DFT results

Crystal & Symmetry & Theory & Result \\
\hline
La8As3SeS4 & R-3m & r²SCAN+rVV10 & occupied As 4p band centre relative to E_F -2.59 eV; electron occupation of the 4p subshell per selenium atom 4.5; occupied Se 4p band centre relative to E_F -4.20 eV; electron occupation of the 3p subshell per sulfur atom 4.5; occupied S 3p band centre relative to E_F -4.56 eV \\
BaSn2P2 & R-3m & r²SCAN+rVV10 & occupied P 3p band centre relative to E_F -3.37 eV \\
BaEuMgTe3 & Cmcm & r²SCAN+rVV10 & occupied Te 5s band centre relative to E_F -11.63 eV; electron occupation of the 5p subshell per tellurium atom 5.0; occupied Te 5p band centre relative to E_F -3.20 eV \\
Ag2GeAsSe4 & P1 & DFT-r2SCAN & occupied As 4s band centre relative to E_F -10.71 eV; electron occupation of the 4p subshell per arsenic atom 2.8; electron occupation of the 4p subshell per selenium atom 4.5; occupied Se 4p band centre relative to E_F -3.15 eV \\
Sr2GaBi4 & I4/mmm & r²SCAN+rVV10 & occupied Bi 6p band centre relative to E_F -2.27 eV \\
Pb8Te & I4/mmm & DFT-r2SCAN & occupied Te 5p band centre relative to E_F -2.67 eV \\
CuAl2Se3S & P1 & DFT-r2SCAN & occupied S 3p band centre relative to E_F -2.92 eV \\
PuRuSb & P-62m & DFT-r2SCAN & occupied Sb 5s band centre relative to E_F -10.06 eV; electron occupation of the 5p subshell per antimony atom 3.1; occupied Sb 5p band centre relative to E_F -3.59 eV \\
Y4InSnC2 & P-6m2 & DFT-r2SCAN & occupied Sn 5s band centre relative to E_F -6.88 eV; electron occupation of the 5p subshell per tin atom 2.8; occupied Sn 5p band centre relative to E_F -1.77 eV; electron occupation of the 2p subshell per carbon atom 3.4; occupied C 2p band centre relative to E_F -1.57 eV \\
BiScSe2 & R-3m & r²SCAN+rVV10 & occupied Se 4p band centre relative to E_F -2.95 eV \\
Y4CTeSe2 & P2/m & DFT-r2SCAN & occupied Te 5p band centre relative to E_F -4.30 eV; electron occupation of the 4p subshell per selenium atom 4.7; occupied Se 4p band centre relative to E_F -4.28 eV \\
GaSbTe2 & R-3m & r²SCAN+rVV10 & occupied Sb 5p band centre relative to E_F -4.13 eV; electron occupation of the 5s subshell per tellurium atom 1.8; occupied Te 5s band centre relative to E_F -11.87 eV; electron occupation of the 5p subshell per tellurium atom 4.2; occupied Te 5p band centre relative to E_F -3.53 eV \\
La2MgSnC & P4/mmm & DFT-r2SCAN & occupied Sn 5p band centre relative to E_F -1.48 eV; electron occupation of the 2p subshell per carbon atom 3.6; occupied C 2p band centre relative to E_F -1.82 eV \\
La3As2Se & P-3m1 & r²SCAN+rVV10 & occupied As 4p band centre relative to E_F -2.45 eV; electron occupation of the 4p subshell per selenium atom 4.5; occupied Se 4p band centre relative to E_F -4.21 eV \\
Rb2TlTeS & P2_1/m & r²SCAN+rVV10 & occupied Te 5s band centre relative to E_F -10.93 eV; electron occupation of the 5p subshell per tellurium atom 4.6; occupied Te 5p band centre relative to E_F -2.18 eV; electron occupation of the 3p subshell per sulfur atom 5.1; occupied S 3p band centre relative to E_F -1.85 eV \\
YSc2ZrS4 & P2/m & DFT-r2SCAN & occupied S 3p band centre relative to E_F -5.75 eV \\